DFT results

Crystal & Symmetry & Case & Theory & Remark & Result \\
\hline
baddeleyite (zirconium oxide) & - & Ta substituting for Zr (Ta$_{\mathrm{Zr}}$), charge 0, spin 1/2, about C1 symmetry, nucleus: O with 1 Ta at 2.12 Å and 3 Zr at 2.16 to 2.27 Å, 2.12 Å from the atom with the most spin & DD-PBE0 on HSE06 geometries & - & isotropic hyperfine interaction with the oxygen-17 nucleus 1.35 MHz; electron–nuclear dipolar coupling constant T for ¹⁷O (A∥ = A$_{iso}$ + 2T) -3.03 MHz; Voronoi spin population of the atom 0.032 electrons \\
monoclinic hafnium dioxide & P2$_1$/c & Mg substituting for Hf neighboring Y substituting for Hf (Mg$_{\mathrm{Hf}}$–Y$_{\mathrm{Hf}}$), charge 0, spin 1/2, about C1 symmetry, nucleus: O with 3 Hf at 2.06 to 2.12 Å, 2.56 Å from the atom with the most spin & PBEsol on HSE06 geometries & - & isotropic hyperfine interaction with the oxygen-17 nucleus -6.88 MHz; electron–nuclear dipolar coupling constant T for ¹⁷O (A∥ = A$_{iso}$ + 2T) -11.1 MHz; oxygen-17 quadrupole coupling constant (QCC) -0.90 MHz; Voronoi spin population of the atom 0.069 electrons \\
alpha-aluminium oxide & - & Zn substituting for Al neighboring Cu in an interstitial position (Zn$_{\mathrm{Al}}$–Cu$_{\mathrm{i}}$), charge +1, spin 1/2, about C1 symmetry, nucleus: O with 4 Al at 1.91 to 2.10 Å and 1 Cu at 1.97 Å, 1.97 Å from the atom with the most spin & PBEsol on HSE06 geometries & - & isotropic hyperfine interaction with the oxygen-17 nucleus -25.9 MHz; electron–nuclear dipolar coupling constant T for ¹⁷O (A∥ = A$_{iso}$ + 2T) -15.4 MHz; oxygen-17 quadrupole coupling constant (QCC) 2.08 MHz; Voronoi spin population of the atom 0.087 electrons \\
ordered Hf$_{0.5}$Zr$_{0.5}$O$_2$ & Pc & Mg substituting for Hf neighboring H in an interstitial position (Mg$_{\mathrm{Hf}}$–H$_{\mathrm{i}}$), polar orthorhombic phase, Hf and Zr in alternate (001) planes, charge 0, spin 1/2, about C1 symmetry, nucleus: O with 2 Hf at 2.02 to 2.22 Å and 1 Zr at 2.17 Å, 2.59 Å from the atom with the most spin & PBEsol on HSE06 geometries & this charge is never the stable one & isotropic hyperfine interaction with the oxygen-17 nucleus -10.0 MHz; electron–nuclear dipolar coupling constant T for ¹⁷O (A∥ = A$_{iso}$ + 2T) -18.6 MHz; oxygen-17 quadrupole coupling constant (QCC) 1.74 MHz; Voronoi spin population of the atom 0.118 electrons \\